Simulation summary

Crystal	Symmetry	Case	Theory	Result	measured
NaPtGe3	I4mm	-	r²SCAN with the coupling to phonons	r2SCAN Sommerfeld coefficient 8.56 mJ/(mol K²)	-
rhombohedral Pb₂SeS	R3̄m	temperature: 900, bands: hse06	Boltzmann transport at a constant relaxation time (r²SCAN's bands fitted to HSE06's, with spin-orbit coupling)	intrinsic (undoped) thermoelectric power at 900 K -5 μV K⁻¹	-
TaNbO4	I41md	temperature: 300, grain: 20	r2SCAN	c-axis lattice thermal conductivity at 300 K from the Boltzmann transport equation with r2SCAN 3.03 W/mK	-
rhombohedral Al₆C₃N₂	R3̄m	-	r2SCAN	calculated density 3.16 g/cc; formation energy ΔEcp relative to the most competing phases 57 meV per atom; cohesive energy (E_coh) 5.59 eV per atom	density 3.04 g/cm³
(0 1 0) orthorhombic Fe₁₄CoAl surface	Cmmm	-	r2SCAN	surface formation energy 2.5 J m⁻²	-
tetragonal Y₂CdGe₂	P4/mbm	-	r²SCAN, intrinsic part, bands filled at 300 K	σSH (r2SCAN, spin ∥ spin current) 84 ħ/e S/cm; σSH (r2SCAN) -6 ħ/e S/cm	-
orthorhombic Hg₂GeO₄	Pnma	-	HSE06	net magnetic moment μ 0.0 μB per atom	-
(1 2 1̄) monoclinic Y₂Ti₂O₇ surface	P2₁/c	-	r2SCAN	surface formation energy 1.0 J m⁻²	-
t-HfO₂	-	-	r²SCAN+rVV10	formation enthalpy -3.8 eV per atom	HfO2 (monoclinic, P21/c): formation enthalpy -1113 kJ/mol (298 K)
defect chalcopyrite ZnGa₂Te₄	-	-	HSEsol	formation enthalpy -0.5 eV per atom	-
CdSnP₂ chalcopyrite	-	-	r²SCAN, of the electrons alone, at long wavelengths	birefringence 0.049; real part of the refractive index 3.272	refractive index 3.1 (chalcopyrite, at 1600 nm)
orthorhombic K₂PtO₂	Immm	-	r2SCAN	phonon thermal conductivity κph in the direction where it is highest, from the Boltzmann equation with r2SCAN at 300 K 31.68 W/mK	-